Formula; Space group; System; Theory; Result
Mg2Cd2S3Se; P3m1; -; PBEsol; "lowest zone-center optical phonon frequency (negative if imaginary) 31.60 1/cm; average electronic part of the relative permittivity 5.331; long-wavelength index of refraction (isotropic average) 2.309"
Zn₄BeS₃Te₂; No. 160; biaxial ε_∥ = +1%, (10-10) plane; r2SCAN; lowest zone-center optical phonon frequency (negative if imaginary) 35.83 1/cm
ZrSn2Ga; I4/mmm; -; HSE06; lowest zone-center optical phonon frequency (negative if imaginary) 77.89 1/cm
SnNbS₂Se₂; No. 164; biaxial ε_∥ = -2.4%, (0001) plane; HSE06+D3(BJ); lowest zone-center optical phonon frequency (negative if imaginary) 37.18 1/cm
GaSr₃PO₃; No. 194; -; PBEsol; lowest zone-center optical phonon frequency (negative if imaginary) -164.5 1/cm
NiPdCaP₂; No. 119; +3.6% strain applied along the [001] axis; HSE06; lowest zone-center optical phonon frequency (negative if imaginary) 75.82 1/cm
Ga₃Co₄Ge; No. 123; -; SevenNet-l3i5 (machine-learned potential); lowest zone-center optical phonon frequency (negative if imaginary) 71.02 1/cm
ordered Sr₀.₂₅Ca₀.₇₅S; No. 123; -; r²SCAN+D3(BJ); "lowest zone-center optical phonon frequency (negative if imaginary) 75.90 1/cm; average electronic part of the relative permittivity 4.538; long-wavelength index of refraction (isotropic average) 2.130; refractive index difference n_e − n_o 0.002"
In₂AuTi; No. 123; -; r2SCAN; lowest zone-center optical phonon frequency (negative if imaginary) 56.41 1/cm
NaGdSe2; R-3m; -1.6% biaxial strain in the (0001) plane; PBEsol0; lowest zone-center optical phonon frequency (negative if imaginary) 113.5 1/cm
CoIrMoW; No. 47; biaxial ε_∥ = +2.4%, (001) plane; HISS; lowest zone-center optical phonon frequency (negative if imaginary) 114.4 1/cm
GaPt₂Zr; No. 194; -; PBEsol; lowest zone-center optical phonon frequency (negative if imaginary) 63.89 1/cm
PdRuAs; No. 216; -; optB88-vdW; lowest zone-center optical phonon frequency (negative if imaginary) 194.8 1/cm
Al₃CuTi₂; No. 166; -; PBEsol; lowest zone-center optical phonon frequency (negative if imaginary) 113.2 1/cm
Bi₄SnAl₂Zn; No. 121; -; r2SCAN; lowest zone-center optical phonon frequency (negative if imaginary) 37.67 1/cm
In₂SbTe; No. 123; -; HISS; lowest zone-center optical phonon frequency (negative if imaginary) 30.99 1/cm